Calculated properties

r²SCAN+rVV10 predicts that a free-standing (011)-oriented film of polar orthorhombic HfO2 (Pmn21, 5 cation layers thick) (indexed on a 3.4 × 5.1 × 3.8 Å cell, with 2 H2O taken up on each face per 43 Å² cell, faces named by its polarization as cut) (remark: not checked against measurements; the film left that phase as it relaxed, and what it became depends on the search; sensitive to the arrangement of H; the k-mesh can miss a band edge) has an ionisation energy (polarization's positive face) of 6.32 eV, an ionisation energy (polarization's negative face) of 5.92 eV, an electron affinity (polarization's positive face) of 1.58 eV, an electron affinity (polarization's negative face) of 1.18 eV and a calculated band gap (counting any surface states) of 4.7 eV.
r²SCAN + transition-state theory gives an O vacancy in amorphous InGaZnO4 of low density (4.75 g/cm³) (168-atom sample no. 1) (remark: a learned potential made the glass; not checked against measurements) an activation energy of the defect's diffusivity (charge +2, 100 to 400 °C) of 1.39 eV and a log10 of the diffusivity's Arrhenius prefactor in cm²/s (charge +2, 100 to 400 °C) of -1.5.
PBEsol ΔSCF on r²SCAN+rVV10 geometries gives a C atom (in CO; bonded to O, and to Si of the surface) of reacted Mo(CO)6 (split into C5MoO5 (on Si) and CO (on Si)) on clean Si(100)-p(2×2) surface with asymmetric dimers (adsorption density 0.85 nm⁻²) (remark: its lab check passed, but had no case like this; other products may be lower; less sure, as electrons probably drifted into a level that the hole pulls down) a core-level C 1s binding energy (from the vacuum level of the adsorbate-free surface, calibrated to one measured line) of 291.51 eV.
HSE06 on r²SCAN geometries gives an O atom (bonded to 2 Ga and 2 Zn; 2.81 Å from the defect) at interstitial H (charge -1; as H on metal; nearest metals Ga at 1.6 Å, Zn at 1.9 Å, Zn at 2.6 Å, Ga at 2.7 Å and Ga at 3.1 Å) in amorphous multicomponent oxide with In, Ga and Zn cations in a mole ratio of 1:3:6 (remark: such values missed their lab check; a learned potential made the glass; usually not the lowest form at this charge) a quadrupole coupling C_Q of ¹⁷O of 1.45 MHz.
PBEsol ΔSCF on r²SCAN+rVV10 geometries predicts that a surface Si atom (bonded to 3 O, and to N of the adsorbate; 1.4 Å below the adsorbate-free surface's top heavy atom) beside reacted Mo(NMe2)4 (split into C6H18MoN3 (on O) and C2H6N (on Si)) on dried amorphous SiO2, with strained, exposed Si and 1.4 free OH per nm² (coverage 0.69 per nm²) (remark: its lab check passed, but had no case like this; one small patch, and a learned potential made the glass; the surface is metastable, as it has a lower form; other products may be lower; less sure, as electrons probably drifted into a level that the hole pulls down) has a core-level Si 2p3/2 binding energy (from the vacuum level of the adsorbate-free surface, calibrated to one measured line) of 107.91 eV and a core-level Si 2p3/2 binding-energy shift (relative to the substrate's own line) of -0.66 eV.
ωB97M-V//r²SCAN+rVV10 predicts that the reaction N-H* + Ru(dmpd)2 → N-Ru(dmpd)* + Hdmpd (Ru(dmpd)2 = bis(2,4-dimethylpentadienyl)ruthenium) on a-Si3N4 with 4.3 NH2/nm² and 4.3 NH/nm² (supercell area of 1.16 nm²) (remark: r2SCAN+rVV10 missed its lab check on barriers; its edge-sharing tetrahedra may be unusually reactive; one patch of a glass that a learned potential made; the slab has a lower form) has an activation barrier (from the adsorbed state) of 1.60 eV and a transition-state energy (relative to the separated reactants) of 0.58 eV.
rev-vdW-DF2//r²SCAN+rVV10 predicts that the reaction Ru(EtCp)2 → C14H17Ru* + H* (by C-H scission; Ru(EtCp)2 = bis(ethylcyclopentadienyl)ruthenium) at a full inhibitor layer of aniline (bound by aniline → C6H6N* + ½ H2; 1.9 per nm²), less one molecule per cell, on clean Ru(0001) (supercell area of 1.57 nm²) (remark: not checked against measurements) has a transition-state energy (relative to the separated reactants) of -1.22 eV, an activation barrier (from the adsorbed state) of 0.40 eV, a shift of the transition-state energy by the inhibitor (inhibited less uninhibited surface, each at its best site) of 0.61 eV and a reaction energy (from the separated reactants to the adsorbed products) of -1.94 eV.
r2SCAN meta-GGA gives interstitial H next to interstitial H in α-Al2O3 (R-3c) (charge 0, atom: Al with 6 O at 1.90 to 1.96 Å, 2.0 Å from the defect) a Bader charge of Al (ground state) of 2.52 e and a change in the Bader charge of Al (from the perfect crystal) of 0.01 e.
r²SCAN+rVV10//rev-vdW-DF2 gives CH3C(CH2)CH3(ads) on Mo(321) (remark: the same calculation in rev-vdW-DF2 missed its lab check) an adsorption energy (negative if bound) of -1.95 eV and a formation energy (against CH4(g) and H2(g)) of 1.75 eV.
r²SCAN+rVV10 with HSE06 band edges predicts that titanium in an interstitial position in 3R-MoS2 (remark: a lower state may be missing) has a highest stable charge of 2 e.